compound; space group; functional; result
Li7NbO6; R3; r2SCAN; "self-trapped hole level depth 2.35 eV; hole self-trapping energy 0.87 eV"
orthorhombic SbC2N2F5; Cmcm; r2SCAN+rVV10; "self-trapped hole level depth 3.22 eV; hole self-trapping energy 0.88 eV"
monoclinic zinc orthovanadate (Zn3V2O8); P2_1/c; r2SCAN; "self-trapped hole level depth 1.65 eV; hole self-trapping energy 0.52 eV"
hexagonal Li2CaO2; P6_3/mmc; r2SCAN; "self-trapped hole level depth 1.59 eV; hole self-trapping energy 0.45 eV"
orthorhombic hafnium oxide (HfO2); Pca2_1; r2SCAN; "self-trapped hole level depth 1.63 eV; hole self-trapping energy 0.57 eV"
BiAsO4; P21/m; r2SCAN+rVV10; "self-trapped hole level depth 1.36 eV; hole self-trapping energy 0.25 eV"
monoclinic Sr2Si3O8; P2_1; r2SCAN; "self-trapped hole level depth 2.86 eV; hole self-trapping energy 1.29 eV; energy level above the VBM of a hole self-trapped on O 2.86 eV"
CdI2-type silicon disulfide; P-3m1; r2SCAN+rVV10; "self-trapped hole level depth 0.78 eV; hole self-trapping energy 0.20 eV"
LiAlSiO4; Pc; r2SCAN; "self-trapped hole level depth 2.55 eV; hole self-trapping energy 1.03 eV; energy level above the VBM of a hole self-trapped on O 2.55 eV"
chantalite (CaAl2SiO4(OH)4); -; r2SCAN; "self-trapped hole level depth 2.43 eV; hole self-trapping energy 0.99 eV"
orthorhombic ordered In0.5Al0.5Cl2; P2_12_12_1; r2SCAN; "self-trapped hole level depth 2.41 eV; hole self-trapping energy 1.01 eV"
rhombohedral Ba3W2O9; R-3c; r2SCAN; "self-trapped hole level depth 2.22 eV; hole self-trapping energy 0.82 eV"
CaCu2O2; I41/amd; r2SCAN; "self-trapped hole level depth 0.52 eV; hole self-trapping energy 0.05 eV"
monoclinic tricalcium phosphate (Ca3(PO4)2); P2_1/c; r2SCAN; "self-trapped hole level depth 2.35 eV; hole self-trapping energy 0.95 eV; energy level above the VBM of a hole self-trapped on O 2.35 eV"
KC3H3O4N2·H2O; Pnnm; r2SCAN; "self-trapped hole level depth 2.40 eV; hole self-trapping energy 0.88 eV"
orthorhombic MgZnAl4O8; Pmma; r2SCAN; "self-trapped hole level depth 1.13 eV; hole self-trapping energy 0.41 eV"
monoclinic B7O2N5F2; P2_1; r2SCAN+rVV10; "self-trapped hole level depth 0.44 eV; hole self-trapping energy 0.07 eV"
SiO2; I-42d; r2SCAN; "self-trapped hole level depth 1.98 eV; hole self-trapping energy 0.85 eV"
triclinic KTiO2(OH)·H2O; P1; r2SCAN; "self-trapped hole level depth 2.37 eV; hole self-trapping energy 1.06 eV; energy level above the VBM of a hole self-trapped on O 2.37 eV"
tetragonal Sc2IF5; P4/mbm; r2SCAN; "self-trapped hole level depth 1.74 eV; hole self-trapping energy 0.62 eV; hole hopping activation energy E_a 0.12 eV"
orthorhombic Cs(H2S)(SeH); Pnma; r2SCAN; "self-trapped hole level depth 2.18 eV; hole self-trapping energy 0.72 eV"
monoclinic dinitrogen tetroxide (N2O4); P2_1/c; r2SCAN+rVV10; "self-trapped hole level depth 1.93 eV; hole self-trapping energy 0.67 eV"
monoclinic K19BaO(CN2)8F3; Cm; r2SCAN+rVV10; "self-trapped hole level depth 2.14 eV; hole self-trapping energy 1.06 eV"
orthorhombic yttrium fluoride; Pnma; r2SCAN; "self-trapped hole level depth 4.24 eV; hole self-trapping energy 1.57 eV"
Ca4Ga4Al2O12(O2); Cm; r2SCAN; "self-trapped hole level depth 3.01 eV; hole self-trapping energy 1.49 eV"
Cs6CdCl8; Fm-3m; r2SCAN+rVV10; "self-trapped hole level depth 3.01 eV; hole self-trapping energy 1.19 eV; hole hopping activation energy E_a 0.31 eV"
monoclinic Ga(OH)2Cl; C2/c; r2SCAN+rVV10; "self-trapped hole level depth 2.77 eV; hole self-trapping energy 1.00 eV"
monoclinic Cd2(C4H3O2N2)2(C2O4)·2H2O; P2_1/c; r2SCAN+rVV10; "self-trapped hole level depth 1.36 eV; hole self-trapping energy 0.64 eV"
orthorhombic Rb2BrClF8; Immm; r2SCAN; "self-trapped hole level depth 3.13 eV; hole self-trapping energy 1.19 eV"